DFT (r2SCAN) predicts that Te5TlY5 (Cm, No. 8) has a net spin moment of 0.00 μ_B/atom.